[HSE06] monoclinic SnRuLa3(010) [P2_1/m], 7.2 Å thick layer: WF = 2.16 eV
[r2SCAN+SOC] L10 AuCu [P4/mmm], (101) surface, 11.1 Å film (remark: doubtful): WF = 5.00 eV